Within rev-vdW-DF2, BiPo2Te2 in R-3m is found to have a total magnetic moment per atom of 0.00 Bohr magnetons per atom. Within r2SCAN, ordered CaGdTiTa0.75Nb0.25O7 in P2/m is found to have a total magnetic moment per atom of 0.00 Bohr magnetons per atom. Within r2SCAN, LiMo3N4 in P63/mmc is found to have a volumetric mass density of 7.49 g/cm^3, an E_hull (compound itself excluded from the hull) of 50 meV atom⁻¹, an E_coh of 5.38 eV per atom and a DOS(E_F) of 0.36 per eV per atom. Within r2SCAN, NaCa2Ta2NbN6 in C2/m is found to have a total magnetic moment per atom of 0.00 Bohr magnetons per atom. NbMo2Tc3 (10-13) in P-3m1 was studied in r²SCAN+rVV10, where its γ_surf equals 3.20 J/m2. GaGe2Si4As in R3m was studied in r2SCAN, where its calculated energy band gap equals 0.74 eV. LiAl2Ge2 in P-4m2 was studied in a learned potential, on a structure that the potential relaxed and DFT didn't, where its mean atomic volume of the structure optimised with a machine-learned potential and not with DFT equals 20.22 Å³/atom, its ΔE_f with both energy and relaxation from an ML potential instead of DFT equals -0.098 eV per atom and its MLP-predicted formation energy with respect to competing phases for a structure relaxed by the MLP only, without DFT equals 107 meV atom⁻¹. LiCu2Si in Fm-3m (wavelength: 633, thickness: 10) was studied in PBEsol, from the optical spectrum, where its free-carrier plasma energy equals 7.69 eV.